DFT results

Within r²SCAN, Hf2NbMn3 (P21/m) (wavelength: 633, thickness: 10) is found to have an a* − b* of 0.0.

Within r²SCAN, Zr6Cu16Al7 (Fm-3m) is found to have a net magnetization of 0.00 μB/atom.

Within r²SCAN, the SrGa$_2$Te$_4$(131) surface (#66) is found to have a specific surface energy of 0.30 J m-2.

zircon-type ScPO$_4$ (#141) (temperature: 300, grain: 20) was studied in GGA-PBEsol, where its largest principal value of the PBEsol BTE lattice thermal conductivity tensor at 300 K equals 21.15 W/(m·K), its average κ$_L$ at 300 K without isotope scattering (PBEsol, phonon BTE) equals 15.77 W/(m·K), its relative contribution of four-phonon processes to the scattering of heat-carrying modes at 300 K, from the Boltzmann transport equation with the PBEsol functional equals 7.4 %, its Λ$_{50}$ (PBEsol phonon BTE, 300 K) equals 27.9 nm, its a-axis lattice thermal conductivity at 300 K (BTE, PBEsol) equals 13.04 W/(m·K) and its b-axis lattice thermal conductivity κ$_{lat}$ at 300 K (PBEsol, phonon BTE) equals 13.04 W/(m·K).